DFT results

compound; space group; system; theory; remark; result
Na2SnGeBr6; R3; -; HSE06; doubtful: the cell's symmetry or starting geometry may have kept it from a lower structure; lowest optical phonon frequency at Γ (imaginary shown as negative) -48.32 cm-1
cubic MnTl12; Im-3; -; r2SCAN; without LO-TO splitting; highest phonon wavenumber at q = 0 (without LO–TO splitting) 78 cm-1
orthorhombic BaAsF; Cmcm; +2% isotropic strain within the (001) plane; PBEsol; -; "E_strain 5.640 meV/atom; half-trace of the in-plane stress tensor (compression negative) 1.896 GPa"
rhombohedral CdBeZn2S4; R3m; at the lattice parameters of MgBeZn2S4; HSE06; -; calculated direct band gap 3.065 eV
cubic NaAg3ZrSe4; P-43m; -; PET-OMAD-S (machine-learned potential); -; formation enthalpy -0.67 eV per atom
rhombohedral MgInAlO4; R3m; +2% [0001] uniaxial strain; PBEsol; -; volume per atom 11.3 A^3/atom
monoclinic Au2HgSiS2Se2; C2; at the lattice parameters of Ag2HgSiS2Se2; PBEsol; -; calculated band-gap energy 1.12 eV
AgAlSe2O8; C2/m; -; r2SCAN; -; calculated direct band gap 2.541 eV